PBE+D3(BJ) predicts that V3TiS4Se4 (space group P-6m2) has a D(E) averaged from about 0.4 eV below to about 0.4 eV above E_F of 0.460 states/eV per atom, a spin polarisation near the Fermi level of -4.11 % and a largest local spin magnetic moment μ_spin of 0.823 μ_B.
DFT (PBEsol) predicts that Cr₂MoN₄W (space group P3m1, no. 156) (remark: doubtful) has a D(E) averaged from about 0.4 eV below to about 0.4 eV above E_F of 0.582 states/eV per atom.